r2SCAN meta-GGA predicts that Bi at the Σ19 (331)[1-10] symmetric tilt grain boundary in fcc Cu (substituting for Cu 1.8 Å from the boundary plane, one solute atom per 1.11 nm²) (remark: this method missed its lab check) has a segregation energy from a substitutional site in bulk Cu (negative if bound) of -0.56 eV.